Y3AlO6 in R-3, (11-20) surface, ending in half a plane of O over O and 2 Y, from the bulk band edges
functional: r²SCAN
ionization potential: 5.54 eV